silicon (100)-(2×1) with a single hydrogen on each dimer atom, etch step (*Ge)(*Si)(*SiH)SiF + HF(g) + H2O(g) → (*Ge)(*SiH)SiF2 + *SiH + H2O(g) (HF breaking the Si-Si back bond, with H2O as the proton's relay; Ge in place of one of the site's Si neighbours), simulation cell with a 1.18 nm² cross-section parallel to the surface by r²SCAN+rVV10 (remark: this method missed its lab check on barriers; a higher saddle may lie on the way; the saddle covers only a later part of the step; the saddle covers only part of the step) => reverse barrier (from the adsorbed products) 1.53 eV